| Compound | Symmetry | Functional | Result |
|---|---|---|---|
| SnPb3 | P-4m2 | DFT-PBE | mass density 7.296 g/cc; average nearest-neighbor distance 3.000 angstrom; a 4.941 angstrom; mean Sn-site bond distance (CN = 4) 2.987 angstrom |
| TiCl2Br2 | Cmmm | PBE+D3(BJ) | calculated Eg 0.30 eV |